Relaxed structures from a DFT study of Ir on Sn's site in SnO2 (P42/mnm)

They can include metastable forms and reference structures, such as a clean host or a free molecule. Learned potentials proposed many of the starting structures, and made any amorphous part.

A periodic cell (IrO80Sn39, charge +2, net moment 1 μB), relaxed in HSE06:
120
Lattice="9.5191 -4.7596 -6.4013 -4.7596 -9.5191 6.4013 -9.5191 4.7596 -6.4013" pbc="T T T"
O 0.88 -0.877 -11.296
O 1.442 -3.266 -9.618
O -1.448 -1.459 -9.611
Sn 0 0 -9.585
O -3.267 1.433 -9.62
O -3.854 -5.723 -7.986
O -0.929 -3.853 -7.998
O 3.846 -3.838 -8.012
Sn -2.375 -2.385 -7.99
Sn 2.384 -2.378 -8.002
O -3.824 -0.929 -8.006
O 0.922 -0.92 -8.006
O -5.66 0.917 -8.004
O -3.439 -8.196 -6.401
O -1.509 -6.263 -6.401
O 3.304 -6.219 -6.401
Sn -4.768 -4.754 -6.401
Sn 0.003 -4.763 -6.401
Sn 4.746 -4.757 -6.401
O -3.3 -3.313 -6.401
O 1.462 -3.303 -6.401
O 6.22 -3.309 -6.401
O -6.212 -1.464 -6.401
O -1.449 -1.463 -6.401
Sn -4.746 -0.015 -6.401
Sn 0 0 -6.401
O -8.057 1.466 -6.401
O -3.299 1.455 -6.401
O -5.639 -8.642 -4.896
O -0.96 -8.603 -4.818
O 3.852 -8.592 -4.802
Sn 7.121 -7.163 -4.759
Sn -7.168 -7.119 -4.813
Sn -2.361 -7.116 -4.759
Sn 2.38 -7.139 -4.8
O -3.854 -5.723 -4.817
O 0.908 -5.686 -4.802
O 5.719 -5.676 -4.818
O -5.686 -3.852 -4.797
O -0.929 -3.853 -4.805
O 3.846 -3.838 -4.791
Sn -7.139 -2.38 -4.8
Sn -2.375 -2.385 -4.813
Sn 2.384 -2.377 -4.801
O -8.593 -0.908 -4.797
O -3.824 -0.929 -4.797
O 0.922 -0.92 -4.796
O -5.66 0.917 -4.799
Sn -7.111 2.359 -4.813
O -1.492 -10.952 -3.219
Sn -0.013 -9.507 -3.202
Sn 4.751 -9.532 -3.197
O -3.312 -8.061 -3.209
O 1.451 -8.058 -3.204
O 6.219 -8.079 -3.178
O -6.201 -6.254 -3.217
O -1.46 -6.2 -3.179
O 3.309 -6.221 -3.204
Sn -4.768 -4.773 -3.204
Sn 4.773 -4.772 -3.202
Sn -9.532 -4.748 -3.199
Sn 0.009 -4.746 -3.197
O -8.068 -3.298 -3.197
O -3.3 -3.319 -3.223
O 1.442 -3.265 -3.185
O -6.21 -1.462 -3.197
O -1.448 -1.459 -3.192
O -10.979 -1.44 -3.223
Sn -9.51 0.013 -3.204
Sn -4.746 -0.012 -3.199
Sn 0 0 -3.218
O -3.267 1.433 -3.182
Sn 2.351 -11.879 -1.589
O 0.9 -10.436 -1.603
O -5.682 -8.599 -1.605
O -0.935 -8.591 -1.605
O 3.833 -8.612 -1.604
Sn -7.143 -7.142 -1.601
Sn -2.385 -7.134 -1.588
Sn 2.38 -7.139 -1.602
O -8.605 -5.681 -1.611
O -3.831 -5.666 -1.597
O 0.926 -5.667 -1.604
O -10.479 -3.843 -1.583
O -5.667 -3.833 -1.6
O -0.905 -3.796 -1.585
Sn -11.881 -2.356 -1.642
Sn -7.139 -2.38 -1.601
Sn -2.398 -2.403 -1.642
Sn 2.408 -2.4 -1.589
O -8.611 -0.927 -1.6
O -3.8 -0.917 -1.583
O 0.88 -0.877 -1.506
O -1.461 -10.975 0
O 3.297 -10.985 0
Sn -0.014 -9.504 0
O -3.31 -8.057 0
O 1.453 -8.055 0
O -10.979 -6.21 0
O -6.222 -6.216 0
O -1.459 -6.206 0
Sn -9.505 -4.762 0
Sn -4.763 -4.756 0
Sn 0.009 -4.766 0
O -8.063 -3.301 0
O -3.251 -3.256 0
O -1.321 -1.323 0
Ir 0 0 0
O 0.9 -10.437 1.603
O -5.682 -8.599 1.605
O -0.935 -8.591 1.604
Sn -7.143 -7.142 1.601
Sn -2.385 -7.134 1.588
O -8.605 -5.681 1.611
O -3.831 -5.666 1.597
O -0.905 -3.796 1.585
O -1.492 -10.952 3.219
O -3.312 -8.061 3.209
O -6.201 -6.254 3.216
O -5.639 -8.642 4.895

A periodic cell (IrO80Sn39, charge +1, net moment 2 μB), relaxed in HSE06:
120
Lattice="9.5191 -4.7596 -6.4013 -4.7596 -9.5191 6.4013 -9.5191 4.7596 -6.4013" pbc="T T T"
O 0.885 -0.883 -11.276
O 1.439 -3.276 -9.615
O -1.45 -1.455 -9.604
Sn 0 0 -9.595
O -3.272 1.439 -9.615
O -3.845 -5.702 -7.995
O -0.93 -3.849 -7.999
O 3.84 -3.837 -8.01
Sn -2.38 -2.382 -7.997
Sn 2.377 -2.381 -8.003
O -3.833 -0.923 -8.003
O 0.921 -0.922 -8.006
O -5.671 0.926 -8.007
O -3.386 -8.145 -6.402
O -1.494 -6.256 -6.402
O 3.303 -6.218 -6.402
Sn -4.763 -4.756 -6.402
Sn -0.007 -4.769 -6.402
Sn 4.752 -4.756 -6.402
O -3.302 -3.307 -6.402
O 1.455 -3.306 -6.402
O 6.216 -3.303 -6.402
O -6.217 -1.457 -6.402
O -1.455 -1.46 -6.402
Sn -4.755 -0.001 -6.402
Sn 0.001 0 -6.402
O -8.057 1.458 -6.402
O -3.297 1.459 -6.402
O -5.643 -8.636 -4.874
O -0.941 -8.605 -4.811
O 3.848 -8.595 -4.803
Sn -7.145 -7.135 -4.812
Sn -2.386 -7.145 -4.787
Sn 2.38 -7.14 -4.801
Sn 7.146 -7.134 -4.786
O -3.845 -5.702 -4.81
O 0.913 -5.684 -4.803
O 5.702 -5.674 -4.811
O -5.68 -3.843 -4.799
O -0.93 -3.849 -4.806
O 3.84 -3.837 -4.795
Sn -7.139 -2.38 -4.801
Sn -2.38 -2.382 -4.808
Sn 2.377 -2.381 -4.802
O -8.598 -0.917 -4.799
O -3.833 -0.923 -4.801
O 0.921 -0.922 -4.799
O -5.672 0.926 -4.798
Sn -7.133 2.375 -4.812
O -1.487 -10.959 -3.214
Sn -0.007 -9.515 -3.202
Sn 4.763 -9.522 -3.2
O -3.309 -8.064 -3.203
O 1.456 -8.061 -3.204
O 6.223 -8.063 -3.197
O -6.197 -6.244 -3.214
O -1.463 -6.216 -3.198
O 3.305 -6.218 -3.204
Sn -9.526 -4.755 -3.201
Sn -4.756 -4.763 -3.203
Sn -0.003 -4.757 -3.201
Sn 4.767 -4.764 -3.202
O -8.063 -3.302 -3.199
O -3.296 -3.303 -3.206
O 1.438 -3.276 -3.189
O -10.982 -1.457 -3.206
O -6.215 -1.458 -3.2
O -1.45 -1.455 -3.201
Sn -9.522 0.003 -3.203
Sn -4.752 -0.005 -3.201
Sn 0 0 -3.21
O -3.272 1.439 -3.189
Sn 2.374 -11.895 -1.591
O 0.913 -10.445 -1.605
O -5.68 -8.598 -1.605
O -0.926 -8.597 -1.602
O 3.839 -8.602 -1.605
Sn -7.136 -7.138 -1.602
Sn -2.378 -7.137 -1.596
Sn 2.38 -7.14 -1.602
O -8.599 -5.683 -1.608
O -3.828 -5.67 -1.598
O 0.921 -5.677 -1.605
O -10.46 -3.845 -1.592
O -5.672 -3.835 -1.6
O -0.914 -3.818 -1.593
Sn -11.905 -2.386 -1.617
Sn -7.139 -2.38 -1.602
Sn -2.373 -2.375 -1.617
Sn 2.386 -2.384 -1.591
O -8.606 -0.925 -1.6
O -3.817 -0.915 -1.592
O 0.884 -0.883 -1.529
O -1.462 -10.979 -0.001
O 3.298 -10.977 -0.001
Sn -0.003 -9.519 -0.001
O -3.304 -8.059 -0.001
O 1.458 -8.062 -0.001
O -10.975 -6.217 -0.001
O -6.214 -6.214 -0.001
O -1.456 -6.213 -0.001
Sn -9.511 -4.763 -0.001
Sn -4.752 -4.751 -0.001
Sn 0.004 -4.763 -0.001
O -8.061 -3.302 -0.001
O -3.265 -3.264 -0.001
O -1.373 -1.375 -0.001
Ir 0 0 -0.001
O 0.912 -10.446 1.603
O -5.68 -8.598 1.603
O -0.926 -8.597 1.6
Sn -7.136 -7.138 1.6
Sn -2.378 -7.137 1.594
O -8.599 -5.683 1.607
O -3.828 -5.67 1.596
O -0.914 -3.818 1.591
O -1.487 -10.958 3.212
O -3.309 -8.064 3.201
O -6.197 -6.244 3.212
O -5.643 -8.637 4.873

A periodic cell (IrO80Sn39, net moment 1 μB), relaxed in HSE06:
120
Lattice="9.5191 -4.7596 -6.4013 -4.7596 -9.5191 6.4013 -9.5191 4.7596 -6.4013" pbc="T T T"
O 0.9 -0.901 -11.234
O 1.443 -3.291 -9.607
O -1.458 -1.457 -9.592
Sn 0 0 -9.611
O -3.285 1.45 -9.605
O -3.84 -5.689 -7.999
O -0.933 -3.848 -7.998
O 3.834 -3.837 -8.006
Sn -2.387 -2.38 -8
Sn 2.372 -2.382 -8.002
O -3.844 -0.919 -7.999
O 0.919 -0.922 -8.004
O -5.686 0.933 -8.007
O -3.357 -8.119 -6.402
O -1.484 -6.251 -6.402
O 3.302 -6.217 -6.402
Sn -4.763 -4.76 -6.402
Sn -0.014 -4.772 -6.402
Sn 4.757 -4.755 -6.402
O -3.306 -3.304 -6.402
O 1.45 -3.308 -6.402
O 6.211 -3.297 -6.402
O -6.223 -1.453 -6.402
O -1.461 -1.459 -6.402
Sn -4.768 0.013 -6.402
Sn 0 0 -6.402
O -8.056 1.451 -6.402
O -3.299 1.463 -6.402
O -5.658 -8.619 -4.833
O -0.928 -8.607 -4.804
O 3.845 -8.594 -4.804
Sn -7.123 -7.154 -4.809
Sn -2.399 -7.163 -4.798
Sn 2.38 -7.14 -4.802
Sn 7.159 -7.116 -4.798
O -3.84 -5.689 -4.805
O 0.915 -5.685 -4.804
O 5.689 -5.672 -4.804
O -5.677 -3.836 -4.799
O -0.933 -3.848 -4.806
O 3.834 -3.837 -4.799
Sn -7.139 -2.38 -4.801
Sn -2.387 -2.379 -4.805
Sn 2.372 -2.382 -4.802
O -8.601 -0.924 -4.799
O -3.844 -0.919 -4.805
O 0.919 -0.922 -4.801
O -5.686 0.932 -4.798
Sn -7.155 2.394 -4.809
O -1.473 -10.97 -3.204
Sn 0.001 -9.525 -3.2
Sn 4.768 -9.518 -3.203
O -3.301 -8.062 -3.191
O 1.46 -8.064 -3.203
O 6.222 -8.056 -3.206
O -6.201 -6.228 -3.206
O -1.461 -6.223 -3.206
O 3.301 -6.215 -3.203
Sn -9.518 -4.765 -3.204
Sn -4.751 -4.758 -3.201
Sn -0.007 -4.761 -3.203
Sn 4.76 -4.755 -3.2
O -8.059 -3.304 -3.2
O -3.297 -3.297 -3.197
O 1.443 -3.291 -3.197
O -10.98 -1.464 -3.197
O -6.218 -1.456 -3.2
O -1.458 -1.457 -3.213
Sn -9.526 -0.002 -3.201
Sn -4.76 0.005 -3.204
Sn 0 0 -3.194
O -3.286 1.45 -3.199
Sn 2.396 -11.914 -1.595
O 0.927 -10.452 -1.605
O -5.678 -8.598 -1.602
O -0.915 -8.601 -1.598
O 3.843 -8.595 -1.605
Sn -7.131 -7.138 -1.601
Sn -2.372 -7.14 -1.598
Sn 2.38 -7.14 -1.602
O -8.592 -5.682 -1.604
O -3.825 -5.672 -1.597
O 0.918 -5.684 -1.604
O -10.447 -3.847 -1.599
O -5.674 -3.834 -1.599
O -0.919 -3.83 -1.598
Sn -11.918 -2.403 -1.605
Sn -7.139 -2.38 -1.601
Sn -2.36 -2.356 -1.605
Sn 2.365 -2.366 -1.595
O -8.604 -0.926 -1.599
O -3.831 -0.913 -1.599
O 0.9 -0.901 -1.57
O -1.46 -10.982 -0.001
O 3.297 -10.97 -0.001
Sn 0.009 -9.533 -0.001
O -3.298 -8.06 -0.001
O 1.464 -8.067 -0.001
O -10.97 -6.222 -0.001
O -6.208 -6.212 -0.001
O -1.452 -6.216 -0.001
Sn -9.516 -4.765 -0.001
Sn 0.004 -4.759 -0.001
Sn -4.744 -4.747 -0.001
O -8.061 -3.303 -0.001
O -3.275 -3.269 -0.001
O -1.402 -1.401 -0.001
Ir 0 0 -0.001
O 0.927 -10.452 1.604
O -5.678 -8.597 1.6
O -0.915 -8.601 1.596
Sn -7.131 -7.138 1.599
Sn -2.372 -7.14 1.597
O -8.592 -5.682 1.602
O -3.825 -5.672 1.595
O -0.919 -3.83 1.596
O -1.474 -10.97 3.202
O -3.301 -8.062 3.189
O -6.202 -6.228 3.204
O -5.659 -8.619 4.831
